Computed values

* TiBr$_{2}$ adsorbed on the Al-terminated Al$_{3}$Ti(110) surface: rev-vdW-DF2 shortest bond from adsorbate Ti to surface Ti 2.61 Å, shortest bond from adsorbate Ti to surface Al 2.84 Å, shortest bond from adsorbate Br to surface Al 2.69 Å, Ti-Br bond length within the adsorbate 2.48 Å
* Ti(CH3CH(CH3)O)3 adsorbed on Al-terminated γ-TiAl(110): rev-vdW-DF2 shortest bond from adsorbate Ti to surface Ti 2.80 Å, shortest bond from adsorbate Ti to surface Al 2.86 Å, shortest bond from adsorbate O to surface Al 1.90 Å, C-C bond length within the adsorbate 1.52 Å, longest Ti-O bond length within the adsorbate 1.95 Å, longest C-O bond length within the adsorbate 1.46 Å